vacuum-separated HfO₂ (100) slab containing 3 cation planes and constructed from the antipolar orthorhombic structure (space group Pbca), indexed on a 10.0 × 5.2 × 5.0 Å cell, bare by LDA on r2SCAN+rVV10 geometries (remark: not checked against measurements; it may have no barrier to the lower form; only metastable) → specific surface energy (mean of both faces) 2.51 J m⁻², energy measured from that of the bulk P21/c monoclinic structure 1402.0 meV per cation, absolute difference in E_vac between the top and bottom surfaces 0.22 eV